First-principles data

A neutral La-site vacancy (next to 7 Pt) in La$_4$Pt$_3$Au (Pmm2, #25) (32-atom simulation cell) was studied in r2SCAN, where its average displacement of first-nearest-neighbor atoms away from the defect site equals 0.182 Å and its maximum atomic displacement in the host lattice equals 0.367 Å.